HSE gives ordered Ba<sub>0.8</sub>Sr<sub>0.2</sub>Zn(1 1 0) (P4/mmm) (film 11.2 angstroms in thickness) a vacuum work function of 2.52 eV.